Computed values

When holes in rhombohedral CsPrS2 (space group #166) is calculated with r²SCAN with spin–orbit coupling, the thermoelectric power at 600 K and a carrier density of 1e+18 cm⁻³ is 712 μV/K, the thermoelectric power at 600 K and a carrier density of 1e+19 cm⁻³ is 515 μV/K, the thermoelectric power at 600 K and a carrier density of 1e+20 cm⁻³ is 325 μV/K and the thermoelectric power at 600 K and a carrier density of 1e+21 cm⁻³ is 172 μV/K.
We ran HSE06 with spin–orbit coupling on electrons in CdZnSeS (space group P3m1) and found that its thermoelectric power at 600 K and a carrier density of 1e+18 cm⁻³ is -350 μV/K, its thermoelectric power at 600 K and a carrier density of 1e+19 cm⁻³ is -167 μV/K and its thermoelectric power at 600 K and a carrier density of 1e+20 cm⁻³ is -52 μV/K.
We ran HSE06 with spin–orbit coupling on holes in trigonal Ag2BaMgO8V2 (space group #147) and found that its thermoelectric power at 600 K and a carrier density of 1e+18 cm⁻³ is 842 μV/K, its thermoelectric power at 600 K and a carrier density of 1e+19 cm⁻³ is 643 μV/K, its thermoelectric power at 600 K and a carrier density of 1e+20 cm⁻³ is 445 μV/K and its thermoelectric power at 600 K and a carrier density of 1e+21 cm⁻³ is 245 μV/K.
When holes in Ga4Sb3As (space group I-42m) is calculated with HSE06 with spin–orbit coupling, the thermoelectric power at 600 K and a carrier density of 1e+18 cm⁻³ is 498 μV/K, the thermoelectric power at 600 K and a carrier density of 1e+19 cm⁻³ is 304 μV/K and the thermoelectric power at 600 K and a carrier density of 1e+20 cm⁻³ is 137 μV/K.
We ran r²SCAN with spin–orbit coupling on holes in NbVO5 (space group Pnma) and found that its thermoelectric power at 600 K and a carrier density of 1e+18 cm⁻³ is 751 μV/K, its thermoelectric power at 600 K and a carrier density of 1e+19 cm⁻³ is 552 μV/K, its thermoelectric power at 600 K and a carrier density of 1e+20 cm⁻³ is 354 μV/K and its thermoelectric power at 600 K and a carrier density of 1e+21 cm⁻³ is 162 μV/K.
When electrons in KAg2SbS4 (space group I-42m) is calculated with r²SCAN with spin–orbit coupling (remark: The undoped crystal's own electrons and holes change the coefficient by 10 μV/K or more up to 10¹⁸ per cm³ at 900 K, and the second set's often at heavier doping and lower temperature too. Those values hang on the gap, and on giving electrons and holes the same relaxation time. r2SCAN usually makes a gap too narrow. HSE06 gives these bands a gap of 1.28 eV), the thermoelectric power at 600 K and a carrier density of 1e+18 cm⁻³ is -415 μV/K, the thermoelectric power at 600 K and a carrier density of 1e+19 cm⁻³ is -226 μV/K and the thermoelectric power at 600 K and a carrier density of 1e+20 cm⁻³ is -79 μV/K.
We ran r²SCAN with spin–orbit coupling on holes in monoclinic B2BaO5Zn (space group #5) and found that its thermoelectric power at 600 K and a carrier density of 1e+18 cm⁻³ is 799 μV/K, its thermoelectric power at 600 K and a carrier density of 1e+19 cm⁻³ is 600 μV/K, its thermoelectric power at 600 K and a carrier density of 1e+20 cm⁻³ is 402 μV/K and its thermoelectric power at 600 K and a carrier density of 1e+21 cm⁻³ is 204 μV/K.
When electrons in Sc3GaO6 (space group R-3) is calculated with r²SCAN with spin–orbit coupling, the thermoelectric power at 600 K and a carrier density of 1e+18 cm⁻³ is -795 μV/K, the thermoelectric power at 600 K and a carrier density of 1e+19 cm⁻³ is -596 μV/K, the thermoelectric power at 600 K and a carrier density of 1e+20 cm⁻³ is -398 μV/K and the thermoelectric power at 600 K and a carrier density of 1e+21 cm⁻³ is -202 μV/K.